4H-silicon carbide (P6₃mc), Cu substituting for Si (CuSi), on the hexagonal site of Si, net spin 2 μB at charge -1 and 1 μB at charge -2 by HSE (remark: from an extrapolated curve; such barriers missed their lab check, and real ones can be far lower) -> classical electron trapping barrier from configuration-coordinate potential energy curves, defect charge -1 before capture 0.88 eV, classical activation energy for hole capture at charge -2, from the CC diagram 2.45 eV
monoclinic hafnium dioxide (P2₁/c), Ta interstitial (Taᵢ), net spin 1 μB at charge +4 and 0 μB at charge +3 by HSE (remark: the spin is unsure; an unsure charge correction; the host also self-traps holes; such barriers missed their lab check, and real ones can be far lower) -> classical activation energy for hole capture at charge +3, from the CC diagram 1.64 eV, Marcus barrier for valence-band hole capture by the +3 charge state 1.69 eV
α-quartz silicon dioxide, Be substituting for Si (BeSi), net spin 1 μB at charge -1 and 0 μB at charge -2 by HISS (remark: the carrier changes its orbital on the way; from an extrapolated curve; such barriers missed their lab check, and real ones can be far lower) -> classical activation energy for hole capture at charge -2, from the CC diagram 0.99 eV
silicon (Si), Ag-H pair (Ag_Si–Hᵢ), net spin 1 μB at charge +1 and 2 μB at charge 0 by HSE (remark: the spin is unsure; from an extrapolated curve; such barriers missed their lab check, and real ones can be far lower) -> classical activation energy for hole capture at charge 0, from the CC diagram 0.02 eV
gallium(III) nitride (GaN), Sn-vacancy pair (SnGa–VGa), net spin 3 μB at charge +1 and 2 μB at charge 0 by HSE (remark: the spin is unsure; from an extrapolated curve; such barriers missed their lab check, and real ones can be far lower) -> classical electron trapping barrier from configuration-coordinate potential energy curves, defect charge +1 before capture 2.03 eV, classical activation energy for hole capture at charge 0, from the CC diagram 0.04 eV
beta-silicon nitride (P6₃/m), Rh interstitial (Rhᵢ), net spin 1 μB at charge 0 and 0 μB at charge -1 by DD-r²SCAN (remark: the carrier changes its orbital on the way; such barriers missed their lab check, and real ones can be far lower) -> classical electron trapping barrier from configuration-coordinate potential energy curves, defect charge 0 before capture 0.56 eV, Marcus-theory energy barrier to electron capture, initial charge 0 0.27 eV
IGZO (InGaZnO₄) (P2/m), Se substituting for O (SeO), with its cations ordered, on the O site with 1 Ga + 3 In neighbours at a mean 2.15 Å, net spin 1 μB at charge +1 and 0 μB at charge 0, in a metastable form at charge +1 by HISS (remark: one charge is never the lowest (negative U); from an extrapolated curve; such barriers missed their lab check, and real ones can be far lower) -> classical activation energy for hole capture at charge 0, from the CC diagram 0.07 eV
β-gallia (C2/m), C substituting for O (CO), on the O site with 3 Ga neighbours at a mean 1.87 Å, net spin 0 μB at charge 0 and 1 μB at charge -1 by HSE (remark: one vibration describes it poorly; such barriers missed their lab check, and real ones can be far lower) -> classical electron trapping barrier from configuration-coordinate potential energy curves, defect charge 0 before capture 0.59 eV